DFT results

Zn3Zr2O7 (space group Cmc21, #36)
functional: an optimally tuned hybrid (PBE-based)
tuned share of exact exchange at short range: 24.8 %
spread of the Wannier function that it's tuned on: 1.08 Å²

chalcopyrite CaGeN2
functional: an optimally tuned hybrid (PBE-based)
tuned share of exact exchange at short range: 20.0 %
spread of the Wannier function that it's tuned on: 1.67 Å²

CuZn2InSe4 (space group I-42m)
functional: an optimally tuned hybrid (PBE-based)
tuned share of exact exchange at short range: 32.4 %
spread of the Wannier function that it's tuned on: 2.74 Å²

K2PdC2 (space group P-3m1, #164)
functional: an optimally tuned hybrid (PBE-based)
tuned share of exact exchange at short range: 27.1 %
spread of the Wannier function that it's tuned on: 1.46 Å²

AgCN (space group R3m, #160)
functional: an optimally tuned hybrid (PBE-based)
tuned share of exact exchange at short range: 38.2 %
spread of the Wannier function that it's tuned on: 1.64 Å²

Mg2HgCdSe4 (space group I-42m, #121)
functional: an optimally tuned hybrid (PBE-based)
tuned share of exact exchange at short range: 35.8 %
spread of the Wannier function that it's tuned on: 2.83 Å²

Cu2S3 (space group Fdd2, #43)
functional: an optimally tuned hybrid (PBE-based)
tuned share of exact exchange at short range: 23.6 %
spread of the Wannier function that it's tuned on: 1.96 Å²

BaYCuSe3 (space group Cmcm, #63)
functional: an optimally tuned hybrid (PBE-based)
tuned share of exact exchange at short range: 36.1 %
spread of the Wannier function that it's tuned on: 2.66 Å²

Sr5Al6O14 (space group Cmc21, #36)
functional: an optimally tuned hybrid (PBE-based)
tuned share of exact exchange at short range: 31.6 %
spread of the Wannier function that it's tuned on: 1.12 Å²